Simulation summary

GaN, Zn–vacancy defect pair (Zn_Ga–Va_Ga), charge -1, spin 3/2, about C1 symmetry, nucleus: Ga with 4 N at 1.93 to 1.95 Å, 5.16 Å from the atom with the most spin
functional: DD-PBE0 on HSE06 geometries
remark: the sign means little, as η is near 1
quadrupole coupling eQVzz/h of ⁶⁹Ga: -8.68 MHz

beta-Ga2O3, F–Ti defect pair (F_O–Ti_Ga), charge +1, spin 1/2, on the O site with 3 Ga at a mean 1.91 Å and the Ga site with 6 O at a mean 2.00 Å, about C1 symmetry, nucleus: Ga with 4 O at 1.83 to 1.86 Å, 3.34 Å from the atom with the most spin
functional: PBEsol on HSE06 geometries
remark: the sign means little, as η is near 1
quadrupole coupling eQVzz/h of ⁶⁹Ga: 15.4 MHz

alpha-quartz SiO2 in P3221, Ga on Si's site next to interstitial K, charge +1, spin 1/2, about C1 symmetry, nucleus: Ga with 4 O at 1.75 to 1.93 Å, part of the defect, 1.93 Å from the atom with the most spin
functional: DD-PBE0 on HSE06 geometries
remark: HSE06, which gave the structure, may spread the hole too far
quadrupole coupling eQVzz/h of ⁶⁹Ga: 56.9 MHz
net spin on the atom (in its Voronoi cell): -0.011 electrons

m-ZrO2, Ga–Hf defect pair (Ga_Zr–Hf_Zr), charge 0, spin 1/2, about C1 symmetry, nucleus: Ga with 6 O at 1.91 to 2.17 Å, part of the defect, 2.17 Å from the atom with the most spin
functional: DD-PBE0 on HSE06 geometries
remark: a lower, rearranged state exists
quadrupole coupling eQVzz/h of ⁶⁹Ga: 24.1 MHz
net spin on the atom (in its Voronoi cell): -0.007 electrons